{"formula": "BiCs5Mo4O16", "sg": "C2/c", "xc": "r²SCAN", "linear pressure coefficient of Eg [meV/GPa]": -21.1, "theoretical V(dE_g/dV) [eV]": 0.57, "theoretical hydrostatic deformation potential of the lowest direct gap (dE/d ln V) [eV]": 0.57, "hydrostatic bulk modulus [GPa]": 27.1}
{"formula": "V2Sn", "sg": "I4/mmm", "xc": "r²SCAN", "linear pressure coefficient of Eg [meV/GPa]": -21.8, "theoretical V(dE_g/dV) [eV]": 2.49, "theoretical hydrostatic deformation potential of the lowest direct gap (dE/d ln V) [eV]": 2.37, "slope of ln(magnetic moment) vs. ln(volume)": 1.91, "hydrostatic bulk modulus [GPa]": 114}
{"formula": "BaO3Se", "sg": "P21/m", "xc": "r²SCAN", "linear pressure coefficient of Eg [meV/GPa]": -31.3, "theoretical V(dE_g/dV) [eV]": 1.51, "theoretical hydrostatic deformation potential of the lowest direct gap (dE/d ln V) [eV]": 1.51, "hydrostatic bulk modulus [GPa]": 48.5}
{"formula": "CF2Ho2", "sg": "P-3m1", "xc": "r²SCAN", "remark": "4f levels left out", "linear pressure coefficient of Eg [meV/GPa]": -2.2, "theoretical V(dE_g/dV) [eV]": 0.29, "theoretical hydrostatic deformation potential of the lowest direct gap (dE/d ln V) [eV]": 0.68, "hydrostatic bulk modulus [GPa]": 132}
{"formula": "Ir2S5Sn", "sg": "P2/m", "xc": "r²SCAN+rVV10", "linear pressure coefficient of Eg [meV/GPa]": -34.5, "theoretical V(dE_g/dV) [eV]": 1.37, "theoretical hydrostatic deformation potential of the lowest direct gap (dE/d ln V) [eV]": 1.75, "hydrostatic bulk modulus [GPa]": 39.6}
{"formula": "Ba3NaO6Ta", "sg": "R-3c", "xc": "r²SCAN", "linear pressure coefficient of Eg [meV/GPa]": 18.7, "theoretical V(dE_g/dV) [eV]": -1.74, "theoretical hydrostatic deformation potential of the lowest direct gap (dE/d ln V) [eV]": -1.74, "hydrostatic bulk modulus [GPa]": 92.8}
{"formula": "AlNb3(AsO4)6", "sg": "R3", "xc": "r²SCAN", "linear pressure coefficient of Eg [meV/GPa]": -7.3, "theoretical V(dE_g/dV) [eV]": 0.28, "theoretical hydrostatic deformation potential of the lowest direct gap (dE/d ln V) [eV]": 0.34, "hydrostatic bulk modulus [GPa]": 38.8}
{"formula": "CrMgO12P4", "sg": "C2/c", "xc": "r²SCAN+U", "linear pressure coefficient of Eg [meV/GPa]": -2.7, "theoretical V(dE_g/dV) [eV]": 0.18, "theoretical hydrostatic deformation potential of the lowest direct gap (dE/d ln V) [eV]": -0.01, "slope of ln(magnetic moment) vs. ln(volume)": 0.02, "hydrostatic bulk modulus [GPa]": 64.9}